formula & space group & case & theory & result \\
\hline
TiCu4S4 & R3m & no spin & r2SCAN+rVV10 & crystal density 4.52 g/cm^3; cohesive energy 4.45 eV/atom \\
CoAlO4H2 & Pmn2_1 & - & r2SCAN+rVV10 & crystal density 4.01 g/cm^3; energy above the convex hull of competing phases 21 meV atom⁻¹; cohesive energy 5.00 eV/atom \\